{"formula": "CdTe", "sg": "F-43m", "case": "N_Te substitutional defect at a 30° Shockley partial with Te core, b = (1/6)⟨112⟩, line along ⟨110⟩, gliding on (111), most stable core structure found, 18.5 Å of dislocation line per defect", "xc": "HSE06 on r2SCAN geometries", "remark": "not checked against measurements; includes the potential of a charged line, which depends on the cell", "charge transition level ε(+1/-1) at the dislocation core, relative to the bulk VBM [eV]": 1.16}
{"formula": "Si", "sg": "Fd-3m", "case": "interstitial Mn at the perfect screw dislocation, Burgers vector 1/2⟨110⟩, line along ⟨110⟩, core structure: glide set, reconstructed with a double period, one defect per 15.4 Å of line", "xc": "r2SCAN", "remark": "not checked against measurements", "charge transition level ε(+1/0) at the dislocation core, relative to the bulk VBM [eV]": 0.51, "(+2/+1) transition level above the bulk valence band maximum for the defect in bulk material [eV]": 0.04, "(+1/0) transition level above the bulk valence band maximum for the defect in bulk material [eV]": 0.47}
{"formula": "C", "sg": "Fd-3m", "case": "W_C at the 30° Shockley partial, Burgers vector 1/6⟨112⟩, line along ⟨110⟩, glide plane (111), core structure: glide set, with its core atoms paired along the line, one defect per 10.1 Å of line", "xc": "r2SCAN", "remark": "not checked against measurements", "charge transition level ε(+2/+1) at the dislocation core, relative to the bulk VBM [eV]": 0.29, "charge transition level ε(+1/0) at the dislocation core, relative to the bulk VBM [eV]": 1.13, "charge transition level ε(0/-2) at the dislocation core, relative to the bulk VBM [eV]": 1.60, "(+1/0) transition level above the bulk valence band maximum for the defect in bulk material [eV]": 0.77, "(0/-1) transition level above the bulk valence band maximum for the defect in bulk material [eV]": 3.72}
{"formula": "ZnTe", "sg": "F-43m", "case": "Na interstitial at the Te-core 30° Shockley partial dislocation, b = (1/6)⟨112⟩, line along ⟨110⟩, gliding on (111), most stable core structure found, 17.3 Å of dislocation line per defect", "xc": "r2SCAN", "remark": "not checked against measurements; includes the potential of a charged line, which depends on the cell", "charge transition level ε(+2/+1) at the dislocation core, relative to the bulk VBM [eV]": 0.50}